First-principles data

- hydrogen interstitial close to the amorphous Al<sub>2</sub>O<sub>3</sub>/amorphous InGa<sub>3</sub>Zn<sub>2</sub>O<sub>8</sub> interface, on the a-Al<sub>2</sub>O<sub>3</sub> side, 4.1 Å from interface 2, bonds: 1 O at charge +1, 2 Al at charge -1: DFT (r2SCAN) (remark: one site in one model; one charge is only metastable; its depth differs with its charge; the same calculation in HSE06 missed its lab check) E<sub>t</sub> − E<sub>v</sub> (+1/-1), a-InGa<sub>3</sub>Zn<sub>2</sub>O<sub>8</sub> 2.68 eV